DFT results

With r²SCAN+rVV10, we obtain for MgAl2SiP4 (Pmc21) a bulk elastic modulus of 86 GPa.
With r²SCAN+rVV10, we obtain for MgIrAs (C2/m) a bulk elastic modulus of 118 GPa.
With DFT-r2SCAN, we obtain for Sr4Be2Al6O3(BO3)8 (R32) a bulk elastic modulus of 70 GPa.
Calculations on MnPd2 (Pnma) with DFT-r2SCAN yield a bulk elastic modulus of 154 GPa.
Calculations on Ag4Sn3 (R-3m) with DFT-PBEsol yield a bulk elastic modulus of 80 GPa.
Calculations on HgCd3Se4 (P-4m2) with r²SCAN+rVV10 yield a bulk elastic modulus of 54 GPa.
With DFT-r2SCAN, we obtain for Sc7Ti4N12 (P1) a bulk elastic modulus of 211 GPa.
Calculations on Lu2Ta3N4 (P63/mmc) with DFT-r2SCAN yield a bulk elastic modulus of 258 GPa.